At the DFT (r2SCAN) level, dimolybdenum nitride (Mo2N) (space group R-3m) shows a formation energy of -0.3 eV per atom. When Mo2N (phase not stated) is measured, the formation enthalpy is -19.5 kcal/mol (298 K).
At the MACE-MPA-0+D3(BJ) (machine-learned potential) level, Sr2ZrTiO6 (space group Amm2) shows a volume of 13 Å³ per atom.